Computed values

Compound; Space group; Case; Theory; Remark; γ_surf [J/m2]
cubic PtRhScZn(110) slab; F-43m; 4.4 Å film; PBEsol; -; 1.58
tetragonal Mn4NbP2(001) slab; P4_2/mnm; 3.6 Å film; r²SCAN; -; 2.69
orthorhombic GeIn4S3(001) slab; Pmmn; 8.5 Å film; PBEsol; -; 0.34
L1₂-ordered AgPt3(311) slab; -; 3.6 Å film; r²SCAN; -; 1.73
PtCu3; I4/mmm; (100) surface, 7.4 Å film; rev-vdW-DF2; doubtful: it includes the strain energy of another functional's geometry; 1.97
tetragonal GaMg4Zn(110) slab; P4/mmm; 4.6 Å film; PET-OMat-S (machine-learned potential); -; 0.63
tetragonal Nb2Ni(100) slab; I4/mcm; 9.2 Å film; PBEsol; -; 2.77
Ag3SeF2; Immm; (010) surface, 5.2 Å film; PBEsol; -; 0.33
TaNbNi; Fddd; (010) surface, 8.4 Å film; HSE06; doubtful: it includes the strain energy of another functional's geometry; 2.70
Zr2Fe3Si; P63/mmc; (10-10) surface, 4.3 Å film; PBEsol+SOC; doubtful: it includes the strain energy of another functional's geometry; 2.60
monoclinic Ag2GaZn8(100) slab; C2/m; 20.1 Å film; HSE06; doubtful: it includes the strain energy of another functional's geometry; 0.94
tetragonal Al2GeSe(110) slab; I-42d; 6.1 Å film; r2SCAN+rVV10; doubtful: it includes the strain energy of another functional's geometry; 0.89
rhombohedral Al2LaY4(11-20) slab; R-3m; 8.0 Å film; r2SCAN+SOC; doubtful: it includes the strain energy of another functional's geometry; 1.07
Pt3Ge2Si2; C2/m; (001) surface, 5.0 Å film; r²SCAN; -; 1.08
rhombohedral CZr2(11-20) slab; R-3m; 8.3 Å film; PET-OMAD-S (machine-learned potential); -; 2.29
Pd4Al; P213; (001) surface, 6.6 Å film; r²SCAN; -; 1.68